Calculated properties

According to hybrid DFT (HSE06), a Si dangling bond (backed by three N) after H addition, near the interface of Si3N4 on the polar faces of Al0.25Ga0.75N (1.0 Å into amorphous Si3N4 from interface 2 (N face, (000-1), of Al0.25Ga0.75N)) (remark: one site in one model; a lower structure may be missing; the defect moves or rebonds away from this site; not checked against measurements) has a hydrogen binding energy relative to the interstitial 5.7 Å inside amorphous Si3N4, with the Fermi level at the Al0.25Ga0.75N conduction band minimum (positive if bound) of 0.67 eV.